At the vdW-DF-cx level, a neutral Ge vacancy (V_Ge) in BaMg2AgGe [No. 107] (pure-element reservoirs, 25-atom supercell) (remark: doubtful: it includes the strain energy of another functional's geometry) shows a formation enthalpy of 2.04 eV.

According to MACE-MPA-0 (machine-learned potential), a neutral Mn vacancy (V_Mn) in Ti3MnRh2 [No. 123] (pure-element reservoirs, 24-atom supercell) has a formation enthalpy of 2.13 eV.

According to r2SCAN, a neutral O interstitial (O_i) in aluminium (pure-element reservoirs, 27-atom supercell) (remark: doubtful) has a formation enthalpy of -3.69 eV.

According to PET-OMat-S (machine-learned potential), a neutral Te-on-Co antisite in Sc5Co2Te [Fmmm] (32-atom cell, from the pure elements) has a formation enthalpy of -0.89 eV.

According to HSE06, a neutral In interstitial in InAl5As6 [R3] (24-atom cell, from the pure elements) (remark: doubtful: it includes the strain energy of another functional's geometry) has a formation enthalpy of 3.96 eV.

According to r2SCAN, a neutral Zr vacancy in a sheet of ZrCl (36-atom cell, Zr-rich) has a formation enthalpy of 2.77 eV.

At the PBEsol level, neutral antisite In on the Y sublattice (In_Y) in Y6In2CO [No. 225] (pure-element reservoirs, 30-atom supercell) shows a formation enthalpy of 1.80 eV.

According to PBEsol, a neutral Ir vacancy (V_Ir) (7-fold site) in Y3Ir7Ni2 [No. 12] (pure-element reservoirs, 36-atom supercell) has a formation enthalpy of 2.05 eV.